DFT results

SevenNet-l3i5 (machine-learned potential) run on TaTi2MoCN3 (space group P3m1) finished: frequency of the lowest Γ-point optical mode (negative values denote imaginary frequencies) = 57.66 1/cm
r2SCAN meta-GGA run on B3PAs2 (space group Imm2) finished: frequency of the lowest Γ-point optical mode (negative values denote imaginary frequencies) = 190.8 1/cm
DFT (PBE) run on InAl2P3 (space group P3m1), at 8 GPa finished: frequency of the lowest Γ-point optical mode (negative values denote imaginary frequencies) = 52.64 1/cm, mean high-frequency relative permittivity = 8.658
Stillinger-Weber (force field) run on ordered ZnSe0.5Te0.5 (space group R3m), +1.5% (0001) biaxial strain, out-of-plane dimension fixed finished: frequency of the lowest Γ-point optical mode (negative values denote imaginary frequencies) = 75.75 1/cm
SevenNet-0 (machine-learned potential) run on TiSi2O6 (space group C222) finished: frequency of the lowest Γ-point optical mode (negative values denote imaginary frequencies) = -28.18 1/cm
PET-OMat-S (machine-learned potential) run on L10 NiFe (space group P4/mmm) finished: frequency of the lowest Γ-point optical mode (negative values denote imaginary frequencies) = 203.7 1/cm
MACE-MPA-0 (machine-learned potential) run on Mn3Ni (space group Pm-3m) finished: frequency of the lowest Γ-point optical mode (negative values denote imaginary frequencies) = 167.8 1/cm
PET-OMat-S (machine-learned potential) run on Zr2CoRuNi2Si4 (space group C222) finished: frequency of the lowest Γ-point optical mode (negative values denote imaginary frequencies) = 108.8 1/cm